Computed values

Within rev-vdW-DF2//r²SCAN+rVV10, the reaction O-H* + Ru(cymene)(chd) → O-Ru(cymene)(chd·H)* (Ru(cymene)(chd) = (1,3-cyclohexadiene)(p-cymene)ruthenium) on amorphous SiO2 with a methylated surface, used as a model of SiOCH, having 2.8 Si-CH3 and 1.4 OH per square nanometer (1.45 nm² supercell) (remark: r2SCAN+rVV10 missed its lab check on barriers; a lower path may exist; one patch of a glass that a learned potential made; the slab may have a lower form) is found to have an energy barrier with respect to the adsorbed state of 0.92 eV and an ETS relative to the separated reactants of 0.12 eV. The reaction O-H* + AlEt3 → O-AlEt2* + C2H6 (first ligand exchange) on amorphous HfO2 with 6.7×10¹⁴ OH/cm² (1.19 nm² surface cell) was studied in rev-vdW-DF2//r²SCAN+rVV10 (remark: r2SCAN+rVV10 missed its lab check on barriers; one patch of a glass that a learned potential made), where its activation energy with respect to the adsorbed reactant equals 0.38 eV, its ETS relative to separated reactants equals -1.28 eV and its backward barrier from the adsorbed products equals 2.00 eV.